fluorite-type CoSi2, ruthenium replacing cobalt, 1 out of 8; DFT (PBEsol); substitutional energy 0.99 eV
Na3Bi [Fm-3m], Ge substituting for Bi, 1 in 8; PBE+D3(BJ) (remark: doubtful: it includes the strain energy of another functional's geometry); substitutional energy 1.66 eV
hexagonal ScAuSi [P-6m2], silver replacing gold, 1 out of 8; PET-OMat-S (machine-learned potential); substitutional energy 0.93 eV
orthorhombic Ag6InSn [Pmm2], mercury replacing indium, 1 out of 4; PET-OMAD-S (machine-learned potential); substitutional energy -0.12 eV
trigonal CdZn2O3 [P3m1], gallium replacing cadmium, 1 out of 4; PBE+D3(BJ) (remark: doubtful: it includes the strain energy of another functional's geometry); substitutional energy -2.07 eV
zinc-blende AlSb, phosphorus replacing antimony, 1 out of 16; DFT (PBEsol); substitutional energy -0.60 eV
monoclinic SnGeSiN4 [Pm], bismuth replacing tin (site 1 of 2), 1 out of 4; PBE+D3(BJ) (remark: doubtful: it includes the strain energy of another functional's geometry); substitutional energy 2.92 eV
cubic ThPdSn [F-43m], lanthanum replacing thorium, 1 out of 8; PET-MAD-S 1.6 (machine-learned potential); substitutional energy 0.02 eV
Pt2GeSi [P21/m], Bi substituting for Si, 1 in 8; DFT (r2SCAN) (remark: doubtful: it includes the strain energy of another functional's geometry); substitutional energy 2.15 eV
tetragonal HfZrGe2O8 [I-4], antimony replacing germanium (site 2 of 2), 1 out of 4; PET-OMat-S (machine-learned potential); substitutional energy 2.41 eV
triclinic Co3NiSi8 [P-1], gallium replacing silicon (next to 2 Co and 2 Ni), 1 out of 24; MACE-MPA-0 (machine-learned potential); substitutional energy 0.22 eV
zinc-blende AlP, germanium replacing aluminum, 1 out of 16; DFT (r2SCAN) (remark: doubtful: it includes the strain energy of another functional's geometry); substitutional energy 2.42 eV
wurtzite GaN [P63mc], B substituting for Ga, 1 in 18; WC (remark: doubtful: it includes the strain energy of another functional's geometry); substitutional energy 0.23 eV
trigonal In2GaSbAs2 [P3m1], mercury replacing gallium (next to 3 As and 1 Sb), 1 out of 6; DFT (PBE); substitutional energy 0.69 eV
trigonal CdZnSe2 [P3m1], tellurium replacing selenium (next to 3 Cd and 1 Zn), 1 out of 18; PBE+D3 (remark: doubtful: it includes the strain energy of another functional's geometry); substitutional energy 0.80 eV
trigonal GaAl2P3 [P3m1], zinc replacing gallium, 1 out of 4; DFT (r2SCAN); substitutional energy 1.20 eV
pyrite-type RhTe2, iodine replacing tellurium, 1 out of 16; DFT (r2SCAN); substitutional energy 0.67 eV
rhombohedral CrSiTe3 [R-3], phosphorus replacing tellurium, 1 out of 18; r2SCAN+rVV10 (remark: doubtful: it includes the strain energy of another functional's geometry); substitutional energy 1.05 eV
tetragonal ThGeSe [I4/mmm], bismuth replacing germanium, 1 out of 10; AM05 (remark: doubtful: it includes the strain energy of another functional's geometry); substitutional energy 0.41 eV
WMoO2S2 [P-6m2], In substituting for Mo, under -1% of biaxial strain in the (0001) plane (on the ordered crystal's own axes), 1 in 4; DFT (r2SCAN) (remark: doubtful: it includes the strain energy of another functional's geometry); substitutional energy 4.32 eV
rhombohedral Ga4P3As [R3m], germanium replacing phosphorus (site 1 of 3), 1 out of 12; DFT (PBEsol); substitutional energy 1.52 eV
WMoB4 [R3m], Se substituting for B (site 2 of 4), 1 in 16; DFT (PBEsol) (remark: doubtful: it includes the strain energy of another functional's geometry); substitutional energy 3.81 eV
α-Mg3Bi2, silver replacing magnesium (6-fold site), 1 out of 18; DFT (PBEsol) (remark: doubtful); substitutional energy 1.33 eV
NbWAl10 [P312], Ta substituting for Nb, 1 in 4; PET-MAD-S 1.6 (machine-learned potential); substitutional energy 0.24 eV